rhombohedral S (+2.25% biaxial strain in the (0001) plane) was studied in DFT-LDA, where its electron effective mass equals 0.64 m0.
Within r²SCAN, C14H26NiO6 [P-1] (remark: doubtful) is found to have an electron effective mass of 5.66 m0.
tetragonal Pb2ZrO2Se2 [I4/mmm] (+3% uniaxial strain along [110]) was studied in GGA-PBEsol, where its electron effective mass equals 0.25 m0.
MgO [Pm-3m] was studied in r²SCAN, where its electron effective mass equals 0.31 m0.
trigonal K2SrPbSi2O7 [P3] was studied in vdW-DF3-opt1, where its electron effective mass equals 4.03 m0.
Within GGA-PBEsol, trigonal TiO2 (titanium oxide) [P3_121] is found to have an electron effective mass of 1.15 m0. Experimentally, TiO2 (anatase, I41/amd) has an electron mass of 1 m_e (smallest effective mass, slightly oxygen-deficient).
trigonal Mg2CdZnS4 (magnesium cadmium zinc sulfide) [P3m1] (+2.4% biaxial strain in the (0001) plane) was studied in DFT-LDA, where its electron effective mass equals 0.19 m0.
Within GGA-PBEsol, Na2SrSiSe4 [I-42m] is found to have an electron effective mass of 0.22 m0.
Within r2SCAN+rVV10, C6H18Cr2N12 [R-3] is found to have an electron effective mass of 3.85 m0.
Within DFT-LDA, monoclinic C4H4I2CdN2 [C2/c] is found to have an electron effective mass of 1.66 m0.
Within GGA-PBEsol, trigonal CsGeO6Cl [P312] (-0.8% uniaxial strain along [11-20]) is found to have an electron effective mass of 0.72 m0.
6H-ZnS [P6_3mc] (+3% uniaxial strain along [11-20], other dimensions held) was studied in r²SCAN, where its electron effective mass equals 0.19 m0. Experimentally, unstrained ZnS (phase not stated) has an electron mass of 0.28 m_e (at Γ).
tetragonal CdCrSi4O10 [P4/ncc] was studied in TASK, where its electron effective mass equals 5.86 m0.
Zr2N2O [I4/mmm] (+1% biaxial strain in the (100) plane) was studied in HSE (remark: doubtful), where its electron effective mass equals 0.36 m0.
orthorhombic Na2NiO2 (sodium nickel oxide) [Immm] (-1.5% biaxial strain in the (100) plane, other dimensions held) was studied in mBJ, where its electron effective mass equals 2.08 m0.
triclinic C6H2B2Cl2O4 [P-1] was studied in r²SCAN (remark: doubtful), where its electron effective mass equals 2.50 m0.
tetragonal CSe2 [P4_2/mnm] (at 6 GPa) was studied in r2SCAN+D3(BJ), where its electron effective mass equals 0.53 m0.
Within r²SCAN, Li2TlNbO4 [I-42m] is found to have an electron effective mass of 0.60 m0.
Within r2SCAN+D3(BJ), AsNO [I212121] is found to have an electron effective mass of 0.50 m0.
orthorhombic SrAsP [Pna2_1] was studied in HSE (remark: doubtful: two programs disagree under PBEsol), where its electron effective mass equals 0.79 m0.
tetragonal MgHfO3 (magnesium hafnium oxide) [P4mm] was studied in WC, where its electron effective mass equals 0.40 m0.
triclinic CH7F5N6O2S [P-1] (at 3 GPa) was studied in mBEEF, where its electron effective mass equals 6.55 m0.
Within r²SCAN, monoclinic MgCd3Zn2Se6 (magnesium cadmium zinc selenide) [Cm] (-0.5% biaxial strain in the (001) plane) is found to have an electron effective mass of 0.13 m0.
monoclinic Mg3Al2SiO8 [Cm] (-0.5% biaxial strain in the (010) plane) was studied in GGA-PBEsol, where its electron effective mass equals 0.36 m0.